Calculated properties

Calculations on SrAu2GeS2Se2 in C2 with PET-OMat-S (machine-learned potential) yield a min. optical phonon freq. at Γ (imag. as negative) of 32.89 cm⁻¹.
With HSE06, we obtain for Br6Ge2KTl in R3 a min. optical phonon freq. at Γ (imag. as negative) of 24.29 cm⁻¹.
With PBEsol, we obtain for BaYCuSe3 (barium yttrium copper selenide) in Cmcm a min. optical phonon freq. at Γ (imag. as negative) of 47.45 cm⁻¹, a mean κ_lat (T = 300 K) of 2.091 W/(m·K) and an average lattice thermal conductivity of the isotopically pure crystal at 300 K of 2.110 W/(m·K).
With PBEsol, we obtain for CGeSi2 in P-4m2 (-1.5% uniaxial strain parallel to [100]) a min. optical phonon freq. at Γ (imag. as negative) of 72.60 cm⁻¹.
Calculations on SrPdAg4 intermetallic in P-6m2 (under biaxial strain of -1% in the (10-10) plane) with r2SCAN yield a min. optical phonon freq. at Γ (imag. as negative) of 56.87 cm⁻¹.
Calculations on AgCdFSe in P4/nmm with N12 yield a min. optical phonon freq. at Γ (imag. as negative) of 27.95 cm⁻¹.
Calculations on ILi6O5P in F-43m with r²SCAN+D4 yield a min. optical phonon freq. at Γ (imag. as negative) of 129.3 cm⁻¹, a mean high-frequency relative permittivity of 2.962, a long-wavelength index of refraction (isotropic average) of 1.721 and an optical birefringence (extraordinary minus ordinary) of 0.000.
With HSE06, we obtain for Cu2ZrP2 (copper zirconium phosphide) in P-3m1 a min. optical phonon freq. at Γ (imag. as negative) of 111.1 cm⁻¹.
Calculations on Mg2GeSiN4 in I-4 with MACE-MPA-0+D3(BJ) (machine-learned potential) yield a min. optical phonon freq. at Γ (imag. as negative) of 255.2 cm⁻¹.
Calculations on SrO (strontium oxide) in P6_3/mmc (at the lattice parameters of BaO) with rigid-ion Morse (force field) yield a min. optical phonon freq. at Γ (imag. as negative) of 88.96 cm⁻¹.
With PET-MAD-S 1.6 (machine-learned potential), we obtain for LaAgSb2 (lanthanum silver antimonide) in P4/nmm a min. optical phonon freq. at Γ (imag. as negative) of 43.20 cm⁻¹.
Calculations on KRbAl2Te4 (potassium rubidium aluminum telluride) in P2/m with PET-OMAD-S (machine-learned potential) yield a min. optical phonon freq. at Γ (imag. as negative) of 36.97 cm⁻¹.